DFT results

* Mo6PtAl in P-4m2: SevenNet-0 (machine-learned potential) wavenumber of the lowest-lying optical phonon at the Brillouin zone centre (negative if imaginary) 66.37 cm^-1
* NaVO2S in P4/mmm, on the lattice of NaTaO2S: PET-OMat-S (machine-learned potential) wavenumber of the lowest-lying optical phonon at the Brillouin zone centre (negative if imaginary) -485.3 cm^-1
* Pb2ZnSSe2 in No. 119: r2SCAN wavenumber of the lowest-lying optical phonon at the Brillouin zone centre (negative if imaginary) -50.53 cm^-1
* CoNi3Ge2Si2 in Pm: PET-OMat-S (machine-learned potential) wavenumber of the lowest-lying optical phonon at the Brillouin zone centre (negative if imaginary) 124.3 cm^-1